{"compound": "monolayer GaSe-type AlS on a polar α-In2Se3-type Ga2S3 monolayer", "system": "1×1 on 1×1 cells, the polar layer strained to fit, as the polar layer's dipole switches from away from GaSe-type AlS to toward it", "method": "rev-vdW-DF2 with spin-orbit coupling", "remark": "not checked against measurements", "change in the conduction band offset (GaSe-type AlS's edge minus the polar layer's) [eV]": -1.466, "change in the mean electrostatic potential at GaSe-type AlS's atoms relative to the polar layer's [V]": 1.384}